PBEsol run on trigonal GaAlAs2 (P3m1), +3% (0001) biaxial strain finished: strain normal to the (0001) plane = -1.259 %
PBEsol run on rhombohedral In2Ga3As5 (R3m), +3% (0001) biaxial strain finished: strain normal to the (0001) plane = -1.523 %
r²SCAN run on trigonal TiMo4Cr3N8 (P3m1), -3% (0001) biaxial strain finished: strain normal to the (0001) plane = 1.637 %
PBE run on hexagonal Mo2CoNiP2 (P-62m), +0.5% (0001) biaxial strain finished: strain normal to the (0001) plane = -0.462 %